DFT results

Li₆Cd₂ZnSi₃Se₁₂ (Pc) by r2SCAN+rVV10 -> volume 23 Å³/atom
ReAl (P4/nmm) by r²SCAN -> energy of formation -0.4 eV/atom
Li₆BaCa₃P₂N₈ (P2₁/c) by r²SCAN -> bulk modulus 71 GPa
Lu2HfN3 (P-3m1) by r²SCAN -> energy of formation -2.0 eV/atom
Mn3Cu (P4/nmm) by r²SCAN -> largest atomic moment 3.88 μB, magnetisation 0.00 T, size of the spin polarisation at Fermi level 0.00 %
CaAl2O4 (P21/m) by r²SCAN -> bulk modulus 169 GPa
PbSnTe₂ (Pmc2₁) by r2SCAN+rVV10 -> bulk modulus 27 GPa
NaCa₃CeV₃O₁₃ (P-1) by r2SCAN+U -> theoretical least direct gap 2.35 eV
UNi₂P₂ (I4/mmm), compare: structure by PBEsol against the same structure -> energy in PBEsol above the lower structure in its try's report 20 meV per atom
ErNb₄Se₈ (P6₃/mmc) by r2SCAN+rVV10 -> energy of formation -1.3 eV/atom
Ni2Pt (P21/m) by r²SCAN -> volume 12 Å³/atom
Rb₂Nb₄₀Sb₁₁Te₄I₂ (Imm2) by GGA-PBEsol -> energy of formation -0.4 eV/atom
Sr₆Bi₂Se₃ (C2/m) by r²SCAN -> density 4.63 g/cm³, energy above competing phases 123 meV/atom, cohesive energy 3.76 eV/atom
Ca₃Ga₂N₄ (I4₁/acd) by r²SCAN -> theoretical band gap 2.2 eV
(100) Sc₇Ga(AsO₄)₈ surface (P-4m2) by r²SCAN -> surface energy 0.7 J/m2
Tl₄Zr₂Si₃O₁₂ (R-3c) by r²SCAN -> volume 15 Å³/atom
CsCe₆O₁₂ (P-3m1) by r²SCAN -> energy of formation -3.5 eV/atom
(010) Hf₅C₄N surface (Immm) by r²SCAN -> work function 3.4 eV
ThMnAsN (P4/nmm) by r²SCAN -> largest atomic moment 3.89 μB, magnetisation 0.00 T, lead of parallel spins over the best other order -473 meV per magnetic atom
La₃Y₂Ga₃O₁₂ (Ia-3d) by r²SCAN -> mean surface energy of the equilibrium shape 1.35 J/m², flatness of the equilibrium shape 1, elongation of the equilibrium shape 1, sphericity of the equilibrium shape 0.94, formation energy of a 5 nm particle -3.054 eV per atom
TlNbB2O6 (Pna21), (100) surface by r²SCAN -> surface energy 0.3 J/m2
eta2-CuAl by r²SCAN -> mean energy of a set of vacancies 0.74 eV
SrY₃O₅ (Cmcm) by r2SCAN+rVV10 -> net moment 0.0 μB/atom
Ru₂TaIn (Fm-3m) by r²SCAN -> theoretical band gap 0.0 eV